crystal; space group; theory; plasma energy [eV]; root mean square Fermi speed [×10⁶ m/s]; states of both spins at Fermi level [per eV per atom]; electron phonon coupling lambda; transport electron phonon coupling; phonon energy below which half of the transport coupling lies [meV]
AsCu3S4; #215; DFT-r2SCAN; 2.1; 0.36; 0.24; 0.25; 0.34; 18